DFT results

clean TiN(100) surface, surface Ti atom (bonded to 5 N, and to Cl of the adsorbate; level with the adsorbate-free surface's top heavy atom; one of 4 alike) beside intact adsorbed TiCl4, at a coverage of 0.86/nm² by r²SCAN on r²SCAN+rVV10 geometries -> ground-state QTAIM charge of Ti 1.82 e, Bader charge on Ti in the core-hole state, including the charge of the hole 1.45 e
amorphous SiO2 surface at a coverage of 4.1 OH per nm², Ti atom (bonded to 4 I, and to 2 O of the surface) of intact adsorbed TiI4, at a coverage of 0.69/nm² by r²SCAN on r²SCAN+rVV10 geometries (remark: one small patch, and a learned potential made the glass; the surface is metastable, as it has a lower form) -> ground-state QTAIM charge of Ti 1.80 e, Bader charge on Ti in the core-hole state, including the charge of the hole 1.47 e, gain in QTAIM electron population of the adsorbate due to the core hole (exaggerates the charge transfer) 0.13